Computed values

zinc interstitial close to the amorphous HfO<sub>2</sub>/amorphous In<sub>3</sub>GaZn<sub>2</sub>O<sub>8</sub> interface, 7.0 Å into the amorphous In3GaZn2O8 from interface 2, bonded to 4 O at charge +2 by HISS (remark: one site in one model; shallow levels aren't counted) → thermodynamically stable charge state for all Fermi levels in the gap of amorphous In<sub>3</sub>GaZn<sub>2</sub>O<sub>8</sub> 2 e